Relaxed structures from a DFT study of SiH2(NEt2)2 adsorbed on α-cristobalite SiO2(101) with 4.9 F per nm²

They can include metastable forms and reference structures, such as a clean host or a free molecule. Learned potentials proposed many of the starting structures, and made any amorphous part.

A slab (C8F8H30N2O56Si33), relaxed in r2SCAN+rVV10 with the first 40 atoms held:
137
Lattice="12.8567 0 0 -2.0524 12.6918 0 0 0 32" pbc="T T F"
H 7.08 2.814 5
H 3.353 5.987 5
H -0.375 9.16 5
H 8.755 12.333 5
H 1.73 0.184 5.474
H 10.859 3.357 5.474
H 7.132 6.53 5.474
H 3.405 9.703 5.474
O 5.86 1.102 6.332
O 2.133 4.275 6.332
O 11.262 7.448 6.332
O 7.535 10.621 6.332
Si 6.589 2.542 6.355
Si 2.862 5.715 6.355
Si -0.866 8.888 6.355
Si 8.264 12.061 6.355
Si 2.254 0.294 6.843
O 9.267 0.518 6.773
Si 11.383 3.467 6.843
O 5.539 3.691 6.773
Si 7.656 6.64 6.843
O 1.812 6.864 6.773
Si 3.929 9.813 6.843
O 10.941 10.037 6.773
O 0 2.816 6.898
O 9.129 5.989 6.898
O 5.402 9.162 6.898
O 1.675 12.335 6.898
Si 5.232 0.017 7.345
O 2.383 1.84 7.29
Si 1.505 3.19 7.345
O 11.512 5.013 7.29
Si 10.634 6.363 7.345
O 7.785 8.186 7.29
Si 6.907 9.536 7.345
O 4.058 11.358 7.29
O 7.806 2.577 7.414
O 4.078 5.75 7.414
O 0.351 8.923 7.414
O 9.48 12.096 7.414
Si 9.104 1.718 7.845
Si 5.376 4.892 7.844
Si 1.649 8.064 7.848
Si 10.778 11.237 7.845
O 10.408 2.674 7.866
O 6.681 5.846 7.866
O 2.953 9.018 7.865
O -0.774 12.192 7.866
O 5.266 0.648 8.832
O 1.534 3.817 8.834
O 10.666 6.997 8.831
O 6.937 10.165 8.834
O 8.904 1.127 9.332
O 5.174 4.296 9.326
O 1.446 7.473 9.335
O 10.573 10.643 9.33
Si 4.707 0.348 10.316
O 0.247 2.099 10.321
Si 0.993 3.533 10.326
O 9.406 5.264 10.317
Si 10.128 6.71 10.324
O 5.68 8.418 10.308
Si 6.393 9.868 10.324
O 1.928 11.597 10.285
O 3.642 1.48 10.739
O -0.052 4.687 10.748
O 9.072 7.852 10.748
Si 9.514 1.266 10.823
Si 5.794 4.424 10.814
Si 2.067 7.617 10.824
Si -1.668 10.788 10.819
O 5.336 11.01 10.75
O 10.985 0.608 10.886
O 7.276 3.787 10.86
O 3.544 6.977 10.866
O -0.198 10.128 10.876
O -1.525 12.34 11.243
Si 12.493 0.984 11.309
O 9.66 2.815 11.257
Si 8.777 4.157 11.302
O 5.922 5.971 11.259
Si 5.05 7.32 11.309
O 2.199 9.168 11.251
Si 1.31 10.505 11.294
O 5.919 0.381 11.381
O 2.216 3.566 11.376
O 11.35 6.761 11.374
O 7.61 9.918 11.383
O 8.528 0.482 11.825
Si 3.507 2.7 11.792
O 4.84 3.595 11.805
Si -0.213 5.9 11.8
O 1.096 6.832 11.841
Si 8.911 9.066 11.8
O 10.214 10.007 11.833
Si 5.174 12.23 11.796
F 1.34 11.105 12.747
F 12.524 1.55 12.775
F 8.795 4.738 12.764
F 5.114 7.924 12.76
F 3.299 2.12 13.233
F -0.452 5.322 13.237
F 8.701 8.489 13.242
F 4.971 11.66 13.243
H 3.663 5.615 13.311
H 2.912 8.975 13.839
H 5.816 5.064 13.922
H 5.699 2.568 14.322
H 7.36 3.2 14.361
H 2.009 4.443 14.647
Si 3.158 5.387 14.699
C 6.391 3.216 14.864
C 5.858 4.644 14.93
C 2.963 9.187 14.909
H 0.636 7.707 15.098
H 3.692 9.985 15.059
H 1.99 9.563 15.226
N 2.508 6.786 15.44
H 4.389 7.655 15.4
N 4.526 4.754 15.504
H 6.572 5.267 15.485
H 0.595 6.009 15.519
C 3.37 7.939 15.68
C 1.096 6.95 15.751
H 6.537 2.793 15.859
H 3.407 8.17 16.753
C 4.376 4.331 16.892
H 4.65 3.274 17.001
H 3.312 4.393 17.144
C 0.833 7.32 17.206
H -0.241 7.35 17.398
H 1.239 8.301 17.458
H 6.241 5.09 17.719
H 4.89 6.226 17.798
C 5.166 5.174 17.886
H 1.283 6.585 17.877
H 4.966 4.847 18.907

A slab (C8F8H30N2O56Si33), relaxed in r2SCAN+rVV10 with the first 40 atoms held:
137
Lattice="12.8567 0 0 -2.0524 12.6918 0 0 0 32" pbc="T T F"
H 7.08 2.814 5
H 3.353 5.987 5
H -0.375 9.16 5
H 8.755 12.333 5
H 1.73 0.184 5.474
H 10.859 3.357 5.474
H 7.132 6.53 5.474
H 3.405 9.703 5.474
O 5.86 1.102 6.332
O 2.133 4.275 6.332
O 11.262 7.448 6.332
O 7.535 10.621 6.332
Si 6.589 2.542 6.355
Si 2.862 5.715 6.355
Si -0.866 8.888 6.355
Si 8.264 12.061 6.355
Si 2.254 0.294 6.843
O 9.267 0.518 6.773
Si 11.383 3.467 6.843
O 5.539 3.691 6.773
Si 7.656 6.64 6.843
O 1.812 6.864 6.773
Si 3.929 9.813 6.843
O 10.941 10.037 6.773
O 0 2.816 6.898
O 9.129 5.989 6.898
O 5.402 9.162 6.898
O 1.675 12.335 6.898
Si 5.232 0.017 7.345
O 2.383 1.84 7.29
Si 1.505 3.19 7.345
O 11.512 5.013 7.29
Si 10.634 6.363 7.345
O 7.785 8.186 7.29
Si 6.907 9.536 7.345
O 4.058 11.358 7.29
O 7.806 2.577 7.414
O 4.078 5.75 7.414
O 0.351 8.923 7.414
O 9.48 12.096 7.414
Si 9.106 1.718 7.844
Si 5.376 4.892 7.846
Si 1.649 8.065 7.845
Si 10.778 11.237 7.844
O 10.406 2.677 7.864
O 6.68 5.846 7.866
O 2.953 9.019 7.866
O -0.774 12.191 7.865
O 5.257 0.64 8.837
O 1.545 3.834 8.827
O 10.655 6.988 8.837
O 6.936 10.162 8.834
O 8.927 1.11 9.324
O 5.171 4.3 9.331
O 1.444 7.473 9.331
O 10.572 10.637 9.326
Si 4.688 0.367 10.322
O 0.213 2.117 10.253
Si 0.965 3.547 10.304
O 9.313 5.32 10.337
Si 10.091 6.735 10.328
O 5.626 8.463 10.323
Si 6.369 9.899 10.321
O 1.882 11.628 10.311
O 3.647 1.532 10.726
O -0.078 4.707 10.714
O 9.072 7.916 10.734
O 5.323 11.061 10.715
Si 9.512 1.293 10.822
Si 5.764 4.455 10.828
Si 2.045 7.627 10.825
Si -1.679 10.807 10.816
O 10.984 0.64 10.938
O 7.229 3.788 10.915
O 3.515 6.969 10.902
O -0.218 10.127 10.902
O 9.649 2.859 11.187
O 5.914 6.009 11.241
O 2.187 9.181 11.244
O -1.513 12.366 11.198
Si 12.509 1.012 11.284
Si 8.74 4.175 11.314
Si 5.024 7.346 11.313
Si 1.29 10.513 11.31
O 5.885 0.393 11.401
O 2.158 3.564 11.39
O 11.305 6.751 11.391
O 7.575 9.944 11.391
O 8.49 0.535 11.803
Si 3.475 2.73 11.794
O 4.763 3.692 11.832
Si -0.242 5.903 11.787
O 1.056 6.852 11.831
Si 8.89 9.114 11.803
O 10.184 10.068 11.842
Si 5.159 12.257 11.789
F -0.192 1.607 12.73
F 8.794 4.707 12.793
F 5.066 7.911 12.78
F 1.33 11.086 12.774
F 3.28 2.136 13.232
F -0.441 5.301 13.221
F 8.692 8.521 13.239
F 4.976 11.643 13.22
H 7.15 2.099 13.502
H 8.158 12.112 13.663
H 10.254 1.867 13.75
H 10.259 11.565 14.277
C 6.807 2.107 14.54
Si 10.208 0.612 14.559
H 6.133 1.26 14.681
H 6.234 3.024 14.697
H 0.684 0.022 14.769
C 10.618 12.148 15.131
H -0.319 2.941 15.2
H 8.677 2.87 15.265
N 8.745 0.79 15.416
N 11.593 0.351 15.536
C 8.001 2.041 15.489
H 1.027 1.97 15.799
H 6.516 11.434 15.756
H -1.032 10.512 15.852
C 0.067 2.41 16.072
H 5.058 12.346 16.07
C -1.799 11.19 16.23
C 6.148 12.371 16.189
C 11.931 1.351 16.545
H 7.657 2.197 16.519
H 10.212 10.597 16.583
H 10.998 1.836 16.851
H 0.251 3.139 16.864
H -1.374 11.719 17.085
H 12.317 0.855 17.444
C 6.516 12.423 17.668
H 7.599 12.363 17.787
H 8.227 0.66 18.129
H 6.06 11.593 18.212

A slab (C8F8H30N2O56Si33), relaxed in r2SCAN+rVV10 with the first 40 atoms held:
137
Lattice="12.8567 0 0 -2.0524 12.6918 0 0 0 32" pbc="T T F"
H 7.08 2.814 5
H 3.353 5.987 5
H -0.375 9.16 5
H 8.755 12.333 5
H 1.73 0.184 5.474
H 10.859 3.357 5.474
H 7.132 6.53 5.474
H 3.405 9.703 5.474
O 5.86 1.102 6.332
O 2.133 4.275 6.332
O 11.262 7.448 6.332
O 7.535 10.621 6.332
Si 6.589 2.542 6.355
Si 2.862 5.715 6.355
Si -0.866 8.888 6.355
Si 8.264 12.061 6.355
Si 2.254 0.294 6.843
O 9.267 0.518 6.773
Si 11.383 3.467 6.843
O 5.539 3.691 6.773
Si 7.656 6.64 6.843
O 1.812 6.864 6.773
Si 3.929 9.813 6.843
O 10.941 10.037 6.773
O 0 2.816 6.898
O 9.129 5.989 6.898
O 5.402 9.162 6.898
O 1.675 12.335 6.898
Si 5.232 0.017 7.345
O 2.383 1.84 7.29
Si 1.505 3.19 7.345
O 11.512 5.013 7.29
Si 10.634 6.363 7.345
O 7.785 8.186 7.29
Si 6.907 9.536 7.345
O 4.058 11.358 7.29
O 7.806 2.577 7.414
O 4.078 5.75 7.414
O 0.351 8.923 7.414
O 9.48 12.096 7.414
Si 9.104 1.718 7.845
Si 5.376 4.892 7.846
Si 1.65 8.065 7.843
Si 10.778 11.237 7.845
O 10.407 2.674 7.866
O 6.68 5.846 7.866
O 2.954 9.019 7.865
O -0.775 12.192 7.865
O 5.268 0.657 8.829
O 1.537 3.816 8.834
O 10.66 6.991 8.834
O 6.937 10.158 8.837
O 8.906 1.122 9.331
O 5.174 4.299 9.332
O 1.449 7.465 9.323
O 10.573 10.642 9.33
Si 4.705 0.36 10.311
O 0.227 2.101 10.306
Si 0.973 3.535 10.319
O 9.366 5.28 10.322
Si 10.114 6.713 10.326
O 5.663 8.443 10.341
Si 6.393 9.883 10.331
O 1.924 11.61 10.269
O 3.653 1.507 10.735
O -0.076 4.687 10.726
O 9.07 7.87 10.746
O 5.343 11.036 10.741
Si 9.509 1.274 10.824
Si 5.78 4.439 10.824
Si 2.063 7.616 10.812
Si -1.665 10.795 10.817
O 10.977 0.61 10.906
O 7.253 3.782 10.89
O 3.537 6.964 10.877
O -0.194 10.138 10.873
O 9.655 2.828 11.24
O 2.2 9.171 11.223
O -1.522 12.35 11.229
Si 12.49 0.988 11.307
Si 8.76 4.162 11.309
O 5.925 5.989 11.257
Si 5.039 7.328 11.321
Si 1.316 10.511 11.281
O 5.912 0.391 11.383
O 2.184 3.562 11.385
O 11.331 6.75 11.382
O 7.61 9.933 11.389
O 8.518 0.506 11.833
Si 3.491 2.716 11.795
O 4.797 3.654 11.827
Si -0.224 5.894 11.792
O 1.094 6.81 11.808
Si 8.914 9.081 11.802
O 10.215 10.023 11.836
Si 5.17 12.245 11.797
F 1.368 11.133 12.724
F 12.542 1.558 12.772
F 8.794 4.726 12.777
F 5.06 7.886 12.791
F 3.288 2.127 13.233
F -0.442 5.287 13.219
F 8.709 8.505 13.245
F 4.967 11.664 13.238
H 2.742 5.659 13.478
H -0.212 8.348 13.632
H -0.961 11.496 13.906
H 2.112 8.92 14.117
C 2.82 5.3 14.506
H 2.1 4.488 14.632
H 3.821 4.887 14.656
Si 0.817 8.488 14.706
H 10.333 11.699 14.719
H 11.047 9.339 14.839
C -1.469 11.456 14.871
H 3.266 7.25 15.288
N 1.207 6.981 15.416
C 2.556 6.441 15.486
C -1.323 10.069 15.49
H -1.039 12.236 15.502
H -0.799 6.487 15.685
N 0.06 9.656 15.709
H 0.303 5.149 15.891
C 0.175 6.216 16.107
H 2.727 10.296 16.179
H 10.997 10.035 16.449
H 2.762 6.096 16.508
H 0.567 11.374 16.799
C 0.674 10.284 16.872
C 2.147 9.954 17.037
H 2.306 8.879 17.155
C 0.153 6.45 17.614
H -0.055 7.499 17.831
H 0.128 9.983 17.78
H 2.538 10.449 17.927
H -0.617 5.839 18.09
H 1.111 6.193 18.071

A slab (C8F8H30N2O56Si33), relaxed in r2SCAN+rVV10 with the first 40 atoms held:
137
Lattice="12.8567 0 0 -2.0524 12.6918 0 0 0 32" pbc="T T F"
H 7.08 2.814 5
H 3.353 5.987 5
H -0.375 9.16 5
H 8.755 12.333 5
H 1.73 0.184 5.474
H 10.859 3.357 5.474
H 7.132 6.53 5.474
H 3.405 9.703 5.474
O 5.86 1.102 6.332
O 2.133 4.275 6.332
O 11.262 7.448 6.332
O 7.535 10.621 6.332
Si 6.589 2.542 6.355
Si 2.862 5.715 6.355
Si -0.866 8.888 6.355
Si 8.264 12.061 6.355
Si 2.254 0.294 6.843
O 9.267 0.518 6.773
Si 11.383 3.467 6.843
O 5.539 3.691 6.773
Si 7.656 6.64 6.843
O 1.812 6.864 6.773
Si 3.929 9.813 6.843
O 10.941 10.037 6.773
O 0 2.816 6.898
O 9.129 5.989 6.898
O 5.402 9.162 6.898
O 1.675 12.335 6.898
Si 5.232 0.017 7.345
O 2.383 1.84 7.29
Si 1.505 3.19 7.345
O 11.512 5.013 7.29
Si 10.634 6.363 7.345
O 7.785 8.186 7.29
Si 6.907 9.536 7.345
O 4.058 11.358 7.29
O 7.806 2.577 7.414
O 4.078 5.75 7.414
O 0.351 8.923 7.414
O 9.48 12.096 7.414
Si 9.105 1.718 7.847
Si 5.376 4.892 7.845
Si 1.649 8.064 7.845
Si 10.779 11.237 7.846
O 10.407 2.674 7.865
O 6.68 5.846 7.865
O 2.953 9.019 7.865
O -0.775 12.193 7.865
O 5.257 0.642 8.835
O 1.539 3.837 8.826
O 10.672 6.984 8.834
O 6.93 10.164 8.834
O 8.911 1.129 9.336
O 5.169 4.3 9.33
O 1.44 7.473 9.33
O 10.582 10.639 9.329
Si 4.683 0.379 10.319
O 0.192 2.133 10.252
Si 0.951 3.561 10.302
O 9.312 5.312 10.316
Si 10.082 6.734 10.314
O 5.582 8.475 10.305
Si 6.35 9.898 10.315
O 1.871 11.644 10.318
O 3.646 1.55 10.713
O -0.085 4.727 10.711
O 9.058 7.922 10.678
O 5.32 11.076 10.709
Si 9.492 1.301 10.838
Si 5.756 4.468 10.827
Si 2.029 7.634 10.828
Si -1.697 10.814 10.831
O 7.221 3.801 10.925
O 3.494 6.965 10.92
O -0.23 10.15 10.946
O 10.962 0.646 10.951
O 9.631 2.861 11.233
O 5.904 6.025 11.229
O 2.179 9.19 11.232
O -1.54 12.38 11.199
Si 12.488 1.028 11.282
Si 8.733 4.191 11.317
Si 5.005 7.356 11.31
Si 1.289 10.525 11.32
O 5.885 0.412 11.394
O 2.144 3.571 11.389
O 11.278 6.753 11.398
O 7.546 9.917 11.393
O 8.489 0.535 11.838
Si 3.466 2.744 11.786
O 4.751 3.709 11.832
Si -0.261 5.917 11.793
O 1.03 6.875 11.835
Si 8.87 9.09 11.782
O 10.15 10.061 11.83
Si 5.15 12.264 11.788
F -0.237 1.643 12.726
F 8.79 4.758 12.782
F 5.064 7.927 12.773
F 1.371 11.093 12.786
F 3.273 2.139 13.219
F -0.453 5.302 13.221
F 8.676 8.406 13.179
F 4.945 11.654 13.218
H -1.011 11.148 13.796
H -0.386 9.097 14.047
H 8.048 10.918 14.013
H 10.474 12.228 13.965
H 10.529 1.425 14.06
H 11.007 8.099 14.08
C -1.679 11.612 14.533
H 9.136 2.395 14.577
C -1.073 8.552 14.698
H 6.659 12.629 14.835
H 1.754 0.55 14.855
C 9.918 1.712 14.918
H -0.504 7.751 15.175
N 10.409 10.584 15.22
Si 8.713 10.786 15.345
C -0.866 12.52 15.446
C 9.316 0.472 15.571
H 10.561 2.261 15.61
C 11.165 9.463 15.757
H 8.255 9.55 16.037
H -0.154 11.951 16.046
H 0.528 0.377 16.12
N 8.268 12.254 16.108
H 8.623 0.769 16.366
H 10.491 8.873 16.381
H -0.897 9.83 16.42
C 8.754 12.566 17.446
H 11.041 0.945 17.512
H 9.704 12.041 17.593
H 8.881 0.001 18.455
H 7.593 11.104 18.539
C 7.786 12.178 18.559
H 8.197 12.436 19.538

The free adsorbate (C8H22N2Si), relaxed in r2SCAN+rVV10:
33
C8H22N2Si
Si -0.419 -0.608 -1.135
H -1.545 -1.578 -1.232
H 0.139 -0.314 -2.487
C -2.824 1.203 1.401
C -2.543 0.873 -0.061
N -1.125 0.752 -0.366
C -0.314 1.949 -0.185
C -0.693 3.102 -1.108
H -2.362 0.463 2.057
H -2.442 2.187 1.677
H -3.9 1.207 1.587
H -3.015 -0.079 -0.313
H -3.02 1.629 -0.7
H -0.357 2.286 0.859
H 0.73 1.67 -0.36
H -1.702 3.465 -0.905
H -0.65 2.789 -2.152
H -0.008 3.941 -0.97
C 2.499 -2.873 -1.294
C 2.246 -1.433 -0.858
N 0.93 -1.217 -0.277
C 0.768 -1.641 1.109
C 1.298 -0.628 2.117
H 1.79 -3.164 -2.072
H 2.387 -3.568 -0.46
H 3.511 -2.987 -1.689
H 3.016 -1.125 -0.14
H 2.353 -0.773 -1.723
H -0.297 -1.809 1.299
H 1.258 -2.61 1.26
H 2.356 -0.419 1.95
H 0.749 0.311 2.032
H 1.19 -1.001 3.138
